First-principles data

## Rb2MgSiTe4 (I-42m)
GGA-PBEsol results
modulus of rigidity (Hill average): 9.86 GPa
Young's modulus (Voigt–Reuss–Hill average): 25.12 GPa
C11: 31.52 GPa
C12: 10.92 GPa
C13: 8.63 GPa